[r²SCAN] HfMn6Sn6 (space group P6/mmm): density ρ = 8.34 g/cm³, decomposition energy (negative if stable) = 13 meV per atom, cohesive energy Ec = 3.58 eV atom⁻¹, DOS at the Fermi level = 0.77 per eV per atom
[r²SCAN] LuHf2IrGeAs (space group Pmmn): density ρ = 12.18 g/cm³, decomposition energy (negative if stable) = 43 meV per atom, cohesive energy Ec = 6.28 eV atom⁻¹, DOS at the Fermi level = 0.32 per eV per atom